Computed values

LDA gives a boron-on-carbon substitution (B(C)) (next to 4 V and 2 Zr) in ZrVC2 (zirconium vanadium carbide) (#123) (on 1 of 16 sublattice sites) a density of states within about 0.4 eV of the Fermi energy of 0.412 states/eV per atom.

GGA-PBE predicts that LiAgTaNbO6 (C2) has an average nearest-neighbor distance around Li (CN = 4) of 2.035 Å and an average nearest-neighbor distance around Ag (CN = 4) of 2.404 Å.

GGA-PBEsol predicts that a gallium-on-aluminum substitution (Ga(Al)) in Re3Al intermetallic (#63) (on 1 of 6 sublattice sites) has a substitution energy of 0.19 eV.

r²SCAN gives CGe3Si4 (#215) (remark: doubtful: it includes the strain energy of another functional's geometry) an enthalpy of mixing ΔH_mix from the F-43m end members SiC and SiGe of 284.8 meV per atom.